Computed values

AcGaGe (Imma) by DFT (PBEsol) => volume 24.9 Å³/atom